DFT (PBEsol) predicts that SnIr7 in Fm-3m has a N(E) within ~0.2 eV of E_F of 0.789 states/eV per atom, a G_H of 183.0 GPa, an E_VRH of 465.0 GPa, a single-crystal elastic constant C11 of 533.5 GPa, a single-crystal elastic constant C12 of 239.2 GPa and a single-crystal elastic constant C44 of 211.8 GPa.